First-principles data

According to HSE06 on r2SCAN+rVV10 geometries, ZrO2 (polar orthorhombic, Pca2_1) co-doped with Al on 3.12% and Ga on 3.12% of cation sites, with charge-compensating vacancies on 1.56% of the O sublattice (cell relaxed to zero stress, single Zr30AlGaO63 SQS, all units switched together through Pbcm, oxygen penetrating the cation planes) has a calculated energy band gap (at the transition state) of 5.01 eV.
According to HSE06 on r2SCAN+rVV10 geometries, Hf0.5Zr0.5O2:Ba (3.12 cat%) in the monoclinic P21/c phase with compensating V_O on 1.56% of sites (epitaxially strained to the (001) plane of the polar phase at 0% biaxial strain, in its own lowest-energy orientation, single Zr16Hf15BaO63 SQS) (remark: not checked against measurements) has a calculated energy band gap (counting any defect levels) of 5.40 eV.
According to r2SCAN+rVV10, wurtzite-structure AlN containing 16.7 at.% magnesium and 16.7 at.% titanium relative to total cations ((0001)-oriented film at -3% biaxial strain, single Al32Mg8Ti8N48 special quasirandom structure) (remark: the same calculation in HSE06 missed its lab check) has a calculated energy band gap (counting any defect levels) of 1.70 eV.
According to DFT (PBEsol), polar Pca2₁ orthorhombic Hf0.5Zr0.5O2 ((101)-oriented film at 0% biaxial strain, single Hf16Zr16O64 special quasirandom structure) (remark: not checked against measurements) has a calculated energy band gap of 4.03 eV.
According to DFT (r2SCAN), P21/c HfO2 with 12.5% of the cations replaced by Ti (epitaxially strained to the (111) plane of the polar phase at +2% biaxial strain, in its own lowest-energy orientation, single Hf28Ti4O64 SQS) (remark: not checked against measurements) has a calculated energy band gap (counting any defect levels) of 3.48 eV.
At the r2SCAN+rVV10 level, zinc blende AlN with Be on 4.17% of the cation sites and Hf on 4.17% of the cation sites (stress-free, one quasi-random Al44Be2Hf2N48 cell) (remark: the same calculation in HSE06 missed its lab check) shows a calculated energy band gap (counting any defect levels) of 3.18 eV.
According to HSE06 on r2SCAN+rVV10 geometries, the antipolar Pbca phase of HfO2 with La and Nb substituted on 3.12% and 3.12% of the cation sites, respectively (cell and ions relaxed to zero stress, single Hf30LaNbO64 SQS cell) (remark: not checked against measurements) has a calculated energy band gap (counting any defect levels) of 4.63 eV.
At the HSE06 on r2SCAN+rVV10 geometries level, antipolar Pbca-Hf0.5Zr0.5O2 with 6.25% of the host cations replaced by yttrium and 1.56% of the oxygen sites left vacant to compensate (epitaxially strained to the (111) plane of the polar phase at +3% biaxial strain, in its own lowest-energy orientation, single Hf15Zr15Y2O63 SQS) (remark: not checked against measurements) shows a calculated energy band gap (counting any defect levels) of 5.39 eV.
According to HSE06 on r2SCAN+rVV10 geometries, Ca-doped BaTiO3 perovskite (4 Ca replacing Ba per 8 f.u.) (one quasi-random cell, stress-free, space group Pmm2) (remark: not checked against measurements) has a calculated energy band gap of 3.52 eV.
At the HSE06 on r2SCAN+rVV10 geometries level, the tetragonal polymorph of Hf0.5Zr0.5O2 (P42/nmc) with 6.25% of its cation sites taken by In and 6.25% by Ta (cell and ions relaxed to zero stress, single Hf14Zr14In2Ta2O64 SQS cell) (remark: not checked against measurements) shows a calculated energy band gap (counting any defect levels) of 5.45 eV.
At the DFT (LDA) level, the antipolar Pbca phase of ZrO2 with In and Nb substituted on 6.25% and 6.25% of the cation sites, respectively (cell and ions relaxed to zero stress, single Zr28In2Nb2O64 SQS cell) (remark: not checked against measurements) shows a calculated energy band gap (counting any defect levels) of 3.23 eV.
At the DFT (PBEsol) level, monoclinic (P21/c) Hf0.5Zr0.5O2 with Mn on 9.38% of the cation sites and compensating vacancies on 4.69% of the O sites (stress-free, one quasi-random Zr15Hf14Mn3O61 cell) (remark: not checked against measurements) shows a calculated energy band gap (counting any defect levels) of 1.06 eV.
According to DFT (r2SCAN), tetragonal (P42/nmc) Hf0.5Zr0.5O2 with Ge on 6.25% of the cation sites (clamped to the polar phase's (111) plane at -3% biaxial strain, in its own lowest orientation, one quasi-random Hf15Zr15Ge2O64 cell) (remark: not checked against measurements; the tetragonal cell is distorted, and is tetragonal only on average) has a calculated energy band gap (counting any defect levels) of 4.73 eV.
According to DFT (r2SCAN), La-doped AlN in the planar-constrained layered hexagonal phase (8.33% overall cation substitution, dopants only in every other (0001) plane) (σ = 0, Al44La4N48 supercell) (remark: the same calculation in HSE06 missed its lab check) has a calculated energy band gap (counting any defect levels) of 2.45 eV.
According to optB88-vdW//rev-vdW-DF2, MoF5 in #12 (remark: has imaginary modes; open d shells are described poorly without a U; on a k-mesh that can miss the band edges) has a calculated energy band gap of 0.32 eV.
According to HSE06 on r2SCAN+rVV10 geometries, GaN (wurtzite), Sc content 50% of cation sites ((0001)-oriented film at +2% biaxial strain, single Ga24Sc24N48 special quasirandom structure) (remark: this method missed its lab check) has a calculated energy band gap (counting any defect levels) of 3.44 eV.